DFT results

Task: estimate the r²SCAN result for the 12 O atoms (those within 4 Å of the defect) at an O vacancy (charge +2; the missing O was bonded to 1 In, 1 Ga and 1 Zn; nearest metals Zn at 1.7 Å, Ga at 2.0 Å, In at 2.3 Å, Ga at 2.6 Å and Ga at 2.8 Å) in amorphous In-Ga-Zn oxide (In:Ga:Zn = 1:3:2) (remark: not checked against measurements; a learned potential made the glass; without the cell's charged background, about 0.2 eV higher per unit of positive charge).
Answer: mean initial-state chemical shift in O 1s binding energy with respect to the same sites in the defect-free host 0.52 eV

Task: estimate the r²SCAN+rVV10 result for polar o-HfO2 co-doped on the cation sublattice with Ga (12.5%) and Ta (12.5%) (mechanically free, single Hf24Ga4Ta4O64 SQS, monodomain, long axis as 1, polarization as 3, sign of P taken from the fluorite reference) (remark: functionals disagree widely).
Answer: clamped-ion piezoelectric coefficient e33 0.58 C/m2 and internal-strain part of the piezoelectric stress constant e33 -2.41 C/m2